Calculated properties

At the rev-vdW-DF2 level, an ordered monolayer of the carboxylic acid C7H6O2 (R-COOH → RCOO* + H*, R = phenyl, H* on a surface anion) on uncovered (110) surface of SnO$_2$ with the rutile structure (surface density 3.11 molecules per nm², 2 in each cell) (remark: not checked against measurements; sensitive to the slab's thickness) shows a reaction energy per molecule (from the uncoated surface and the gas, negative if favourable) of -2.54 eV and a reaction energy per area (from the uncoated surface and the gas, negative if favourable) of -7.9 eV/nm².
According to BEEF-vdW on rev-vdW-DF2 geometries, an ordered monolayer of the alcohol C18H38O (R-OH → RO* + ½ H2, R = octadecyl) on clean Al(111) (surface density 4.15 molecules per nm², 2 in each cell) (remark: not checked against measurements; a thicker slab binds a little more weakly) has a reaction energy per molecule (from the uncoated surface and the gas, negative if favourable) of -2.27 eV.